DFT results

a (101)-oriented MoPt$_3$Cu$_2$ surface (No. 123) (slab thickness = 10.7 Å) was studied in vdW-DF, where its work function equals 4.93 eV. Within HSE06, the (11-20) surface of Nb3MoAl2C2 (P3m1) (7.7 Å film) is found to have a work function of 3.59 eV. a (100)-oriented CeRuSiH surface (No. 129) (slab thickness = 8.3 Å) was studied in PBEsol+SOC, where its work function equals 3.72 eV. a (001)-oriented BaRh$_4$Sn$_6$ surface (No. 121) (slab thickness = 9.6 Å) was studied in optB88-vdW, where its work function equals 4.35 eV. Within r2SCAN, a freestanding sheet of Ti$_2$PS$_2$ (No. 166) (N = 2 layers) is found to have a work function of 5.70 eV. Within HSE06, a (11$\bar{2}$0)-oriented TaWCN surface (No. 187) (slab thickness = 5.8 Å) is found to have a work function of 4.63 eV. Within PBEsol, the (010) surface of ZrGe (Cmcm) (15.1 Å film) is found to have a work function of 3.46 eV. Within r2SCAN, a (110)-oriented Mn$_4$FePtNi$_4$ surface (No. 99) (slab thickness = 6.1 Å) is found to have a work function of 4.55 eV. Within PBEsol, a (111)-oriented L12 PtNi$_3$ surface (slab thickness = 6.2 Å) is found to have a work function of 5.32 eV. Within r2SCAN, a (11$\bar{2}$0)-oriented ZrTa$_2$NbN$_4$ surface (No. 187) (slab thickness = 6.0 Å) is found to have a work function of 3.90 eV. a (110)-oriented NbV$_2$Mo surface (No. 123) (slab thickness = 8.7 Å) was studied in MS-B86bl, where its work function equals 4.43 eV. a (100)-oriented Mg$_2$IrSi$_2$ surface (No. 127) (slab thickness = 9.3 Å) was studied in r2SCAN, where its work function equals 3.97 eV. Within HISS, the (10-10) surface of RhPt2Zn (R-3m) (7.9 Å film) (remark: doubtful) is found to have a work function of 4.84 eV. a (010)-oriented LaPdGaAl$_2$ surface (No. 44) (slab thickness = 8.7 Å) was studied in BEEF-vdW, where its work function equals 4.08 eV. Within vdW-DF3-opt1, a (100)-oriented LaRhPdIn$_2$ surface (No. 129) (slab thickness = 6.8 Å) is found to have a work function of 3.89 eV. Within HSE12s, a thin film exposing the (101) face of Nb$_2$Pt (roughly 12 Å in thickness, outermost Nb sites occupied by V) is found to have a work function of 4.14 eV. Within PBEsol, the (11-20) surface of BaCuSi (P-6m2) (10.3 Å film) is found to have a work function of 2.96 eV. Within HSE06, a thin film exposing the (001) face of Ag$_4$Cu (~9 Å slab cut parallel to {111} of the cubic parent structure, with Li occupying the outermost Ag sites) is found to have a work function of 3.59 eV. Within r2SCAN, a (100)-oriented Ta$_4$Pt surface (No. 87) (slab thickness = 10.6 Å) is found to have a work function of 3.84 eV. a (010)-oriented Ag$_2$GeTe$_3$ surface (No. 44) (slab thickness = 13.1 Å) was studied in LDA, where its work function equals 5.10 eV. Within TM, a (001)-oriented CaAuAl$_2$ surface (No. 63) (slab thickness = 3.5 Å) is found to have a work function of 3.90 eV. Within BEEF-vdW, a (10$\bar{1}$0)-oriented LaScPt$_2$Ge$_2$ surface (No. 164) (slab thickness = 15.1 Å) is found to have a work function of 4.76 eV. Within r2SCAN, a (010)-oriented Au$_3$AgSn$_2$ surface (No. 63) (slab thickness = 7.6 Å) is found to have a work function of 4.13 eV. The (101) surface of VIr2 (I41/amd) (7.4 Å film) was studied in r2SCAN (remark: doubtful), where its work function equals 4.68 eV.